DFT results

[PBE0-D3(BJ)/SMD//B3LYP-D4] formation of SiF3(ONH2) and SiH4 from SiF3(SiH3) and NH2OH in aqueous solution, un-ionized molecules at 1 M in pure water, without explicit solvation (remark: checked against only a few measurements): free-energy change ΔG from reactants to products at 25 °C = -82.5 kJ mol⁻¹
[LC-ωPBE-D3(BJ)/SMD//B3LYP-D4 with no outer waters] the aqueous conversion of [CoBr2(H2O)4] (octahedral, quartet) to [CoBr2(H2O)3] (trigonal bipyramidal, quartet), balanced by liquid water (remark: not checked against measurements): standard free energy change ΔG° at 25 °C = -6.3 kJ mol⁻¹
[r2SCAN] amorphous In-Ga-Zn-O (In:Ga:Zn = 1:4:1), O atom (bonded to 2 Ga and 1 Zn; to 1 In and 2 Ga without the defect; 2.58 Å from the defect) at an O vacancy (charge +2; the missing O was bonded to 2 Ga and 1 Zn; nearest metals Zn at 2.0 Å, Ga at 2.3 Å, Ga at 2.6 Å, In at 3.0 Å and Ga at 3.7 Å) (remark: not checked against measurements; a learned potential made the glass; includes a lasting rearrangement of the glass; without the cell's charged background, about 0.2 eV higher per unit of positive charge; with the core hole its sign may differ): O 1s binding energy shift without final-state effects, relative to the O average in the defect-free film = 0.34 eV, ΔE_B(O 1s, initial state) with respect to the same site in the defect-free cell = 0.29 eV
[LC-ωPBE-D3(BJ)/SMD//B3LYP-D4 with no outer waters] the aqueous equilibrium [Ti(H2O)6]³⁺ + H3SiO4⁻ ⇌ [Ti(H3SiO4)(H2O)5]²⁺ + H2O, ligand, in any protonation state: silicate (remark: the same calculation in ωB97M-V/SMD missed its lab check; the method's mean absolute error on like measurements is 10.4 log units): log10 of the stability constant at 25 °C = 23.0